First-principles data

Task: estimate the r²SCAN with HSE06's shift result for glassy germanium-selenium-sulfur (6 at.% Ge, 37 at.% Se and 57 at.% S) (remark: a learned potential made the glass).
Answer: index of refraction at 1550 nm 2.262